First-principles data

Crystal, Case, Functional, Remark, Result
a-AlSiTiOx (Al:Si:Ti = 79:16:5), -, r2SCAN+rVV10, a learned potential made the glass; this method failed its lab check; its conductivities tend to be low, κAF(300 K) 1.36 W/m-K; thermal diffusivity at room temperature 0.574 mm²/s
a-HfSiO (atomic ratio Hf:Si:O = 16.7:16.7:66.7), iron on the silicon site (FeSi), HSE06, this method missed its lab check; a learned potential made the glass, site-to-site standard deviation of the vertical transition level (+1 → 0) relative to the valence band maximum 1.31 eV; site-to-site standard deviation of the vertical transition level (0 → -1) relative to the valence band maximum 0.29 eV; site-to-site standard deviation of the vertical transition level (-1 → 0) relative to the valence band maximum 0.16 eV; site-to-site standard deviation of the vertical transition level (-1 → -2) relative to the valence band maximum 0.43 eV; site-to-site standard deviation of the vertical transition level (-2 → -1) relative to the valence band maximum 0.62 eV; site-to-site standard deviation of the vertical transition level (-3 → -2) relative to the valence band maximum 0.29 eV
a-InHfOx (In:Hf = 87:13), -, r2SCAN with HSE06's shift, a learned potential made the glass, n (λ = 633 nm) 2.115
amorphous Hf81Si19 oxynitride with 32% N, -, r2SCAN+rVV10, a learned potential made the glass, density 8.655 g/cm^3; modulus of elasticity in tension 152.126 GPa; average cation CN 5.705; average bond length 2.070 Å; formation energy -2.895 eV/atom
"a-Si₀.₂₆₈C₀.₅₆₁N₀.₁₇₁:H (18 at.% H, ρ = 2.382 g/cm³)", -, r2SCAN+rVV10, a learned potential made the glass; this method failed its lab check; its conductivities tend to be low, κAF(300 K) 1.07 W/m-K; thermal diffusivity at room temperature 0.559 mm²/s
"a-Si-Ta-O-N (cation ratio Si:Ta = 57:43, N/(N+O) = 0.11)", -, a learned potential, -, density 4.410 g/cm^3; total atom concentration 64.826 atoms/nm³; average cation coordination 4.481
"a-SiNOH (atomic ratio Si:N:O:H = 30:20:10:40, ρ = 2.102 g/cm³)", -, r2SCAN+rVV10, a learned potential made the glass, "Cahill-Pohl minimum thermal conductivity at room temperature 1.2 W/m-K; κ_min (Cahill-Pohl, high-T limit) 1.5 W/m-K; longitudinal sound speed cL 6.23 km s⁻¹; vT 3.34 km s⁻¹"
a-Ge–S (47 at.% Ge and 53 at.% S), -, r2SCAN+rVV10, a learned potential made the glass; its conductivities tend to be high, "Cahill-Pohl minimum thermal conductivity at room temperature 0.46 W/m-K; κ_min (Cahill-Pohl, high-T limit) 0.48 W/m-K; longitudinal sound speed cL 3.34 km s⁻¹; vT 1.92 km s⁻¹"